We ran GGA-PBEsol on monoclinic ordered Co<sub>5</sub>Si<sub>0.5</sub>Ge<sub>0.5</sub> (C2/m, no. 12) (remark: doubtful: it relaxed to a cell whose proportions differ from the given one's by over 8%) and found that its excess enthalpy over a mechanical mixture of Cmmm Co<sub>5</sub>Ge and Cmmm Co<sub>5</sub>Si is 2.509 meV/atom, its ν<sub>H</sub> is 0.312, its polycrystalline longitudinal elastic wave velocity v<sub>l</sub> is 6.235 km/s, its S-wave velocity of the polycrystalline material is 3.259 km/s and its Debye characteristic temperature from elastic data is 495.4 K.